Simulation summary

F$_2$ adsorbed on Ge(100)-(2×1) with one OH and one H per dimer, all OH on the same side of the row, coverage 0.78 per nm², reacted: split into 2 × F (on Ge), 1 F-F bond opened by HSE06-D3//r²SCAN+rVV10 (remark: not checked against measurements) => adsorption energy of the reacted state relative to the gas-phase molecule (negative if exothermic) -6.28 eV